## 4H-SiC in P63mc, C on Si's site next to Ga on Si's site, 4H polytype, charge 0, spin 1/2, on the hexagonal site of Si and the quasi-cubic site of Si, about Cs symmetry, nucleus: C with 4 Si at 1.88 to 1.89 Å, 2.97 Å from the atom with the most spin, mean of 2 alike
DD-PBE0 on HSE06 geometries results
¹³C isotropic hyperfine parameter a_iso: 6.90 MHz
¹³C anisotropic hyperfine parameter b (A∥ = a + 2b): 6.47 MHz
site spin magnetisation (Voronoi-cell integration): 0.057 electrons

## C (carbon) in Fd-3m, substitutional Sn atom adjacent to a substitutional O atom, charge +1, spin 1/2, about Cs symmetry, nucleus: C with 3 C at 1.49 to 1.51 Å, with the most spin
r²SCAN on HSE06 geometries results
remark: in a test radical the isotropic part was over 25% off the all-electron value
¹³C isotropic hyperfine parameter a_iso: 175 MHz
¹³C anisotropic hyperfine parameter b (A∥ = a + 2b): 75.4 MHz